DFT results

compound  system  method  remark  ground-state QTAIM charge of W [e]  Bader charge on core-ionised W, counting the hole's positive charge [e]
bare W(110)  surface W atom (bonded to 10 W, and to 3 C of the adsorbate; level with the adsorbate-free surface's top heavy atom) beside reacted thiophene (split into C4H4 (on W) and S (on W)), coverage 0.88 per nm²  r2SCAN on r2SCAN+rVV10 geometries  other products may be lower  0.34  -0.25